Within r2SCAN, ordered Zn<sub>0.5</sub>Cd<sub>0.5</sub>P<sub>2</sub> [Pc] (+3% shear strain between [010] and [001]) is found to have an average nearest-neighbor distance ⟨d<sub>NN</sub>⟩ of 2.266 Å, a shortest Zn nearest-neighbour distance of 2.371 Å and a maximum distance from Zn to its first-shell neighbors of 2.458 Å.

Within mBEEF, PPt<sub>5</sub>Ti [P4/mmm] is found to have a N(E) within ~0.2 eV of E<sub>F</sub> of 0.527 states/eV per atom.